Computed values

Cd2Ge2AsP3 in C2, Ti on Ge's site
functional: r²SCAN, against HSE06's band edges
acceptor charge transition level referenced to the VBM: 1.13 eV
depth ΔE of the deepest defect level from the closer of Ec and Ev: 0.22 eV

MgBeSn2P4 in I-4, scandium substituting for tin
functional: a hydrogen-like model (on r²SCAN's band mass)
remark: a hydrogen-like estimate
acceptor charge transition level referenced to the VBM: 0.05 eV
depth ΔE of the deepest defect level from the closer of Ec and Ev: 0.05 eV

MoSeS in P-3m1, vanadium substituting for molybdenum
functional: r²SCAN+rVV10, against HSE06's band edges
acceptor charge transition level referenced to the VBM: 0.10 eV
depth ΔE of the deepest defect level from the closer of Ec and Ev: 0.10 eV

MgZn3S4 in P-43m, lithium substituting for zinc
functional: r²SCAN, against HSE06's band edges
acceptor charge transition level referenced to the VBM: 0.52 eV
depth ΔE of the deepest defect level from the closer of Ec and Ev: 0.52 eV

Ag6SiO4(SO4) in I41/amd, As on S's site
functional: r²SCAN, against HSE06's band edges
acceptor charge transition level referenced to the VBM: 0.08 eV
depth ΔE of the deepest defect level from the closer of Ec and Ev: 0.08 eV

Sr2BeN2 in I4/mmm, sodium substituting for strontium
functional: a hydrogen-like model (on r²SCAN's band mass)
remark: a hydrogen-like estimate
acceptor charge transition level referenced to the VBM: 0.06 eV
depth ΔE of the deepest defect level from the closer of Ec and Ev: 0.06 eV

AgIn2AsS2 in I-4m2, fluorine interstitial defect
functional: a hydrogen-like model (on r²SCAN+rVV10's band mass)
remark: a hydrogen-like estimate
acceptor charge transition level referenced to the VBM: 0.06 eV
depth ΔE of the deepest defect level from the closer of Ec and Ev: 0.06 eV

Zn2WO4 in C2/c, copper substituting for zinc
functional: r²SCAN, against HSE06's band edges
acceptor charge transition level referenced to the VBM: 0.26 eV
depth ΔE of the deepest defect level from the closer of Ec and Ev: 0.26 eV
photon energy ħω_max at the maximum of the defect emission band: 1.33 eV
classical energy barrier to non-radiative capture at the defect: 1.55 eV

Ag2ZnIn2S5 in Cm, antimony substituting for sulfur
functional: r²SCAN, against HSE06's band edges
acceptor charge transition level referenced to the VBM: 1.10 eV
depth ΔE of the deepest defect level from the closer of Ec and Ev: 0.15 eV

GaAlSb2 in R3m, V on Ga's site
functional: r²SCAN, against HSE06's band edges
acceptor charge transition level referenced to the VBM: 0.87 eV
depth ΔE of the deepest defect level from the closer of Ec and Ev: 0.12 eV